First-principles data

At the PBE activation and segregation energies in a Korhonen-type stress, solute and void model level, Cu with 0.11% Zr, 120 nm grains and Σ5(310) boundaries shows a log10 of the lifetime in hours of 6.39.

At the VASP (PBEsol), unrelaxed level, a film of TiN 4 nm thick with zirconium and chlorine co-segregated at its Σ5(210) grain boundaries shows a log10 of the lifetime in hours of -0.35, a solution energy of copper of 0.252 eV, a migration barrier of copper of 0.973 eV and a boundary energy of 1.79 J/m².

At the PBE activation and segregation energies in a Korhonen-type stress, solute and void model level, Cu–0.15 at.% Nb alloy (90 nm grain size, Σ5(310) GBs) shows a log10 of the lifetime in hours of 6.42.

At the PBE activation and segregation energies in a Korhonen-type stress, solute and void model level, Cu with 0.14% Sn, 100 nm grains and Σ5(100) twist boundaries shows a log10 of the lifetime in hours of 2.72.

According to our DFT code (PBE) with saddles, a film of TiN 2 nm thick with calcium and sulfur co-segregated at its Σ5(210) grain boundaries has a log10 of the lifetime in hours of 0.92, a solution energy of copper of 0.741 eV, a migration barrier of copper of 0.812 eV and a boundary energy of 0.436 J/m².

At the PBE activation and segregation energies in a Korhonen-type stress, solute and void model level, Cu–0.42 at.% Zr alloy (30 nm grain size, Σ5(310) GBs) shows a log10 of the lifetime in hours of 6.26.

At the PBE activation and segregation energies in a Korhonen-type stress, solute and void model level, Cu–0.09 at.% Zr alloy (200 nm grain size, Σ5(310) GBs) shows a log10 of the lifetime in hours of 6.40.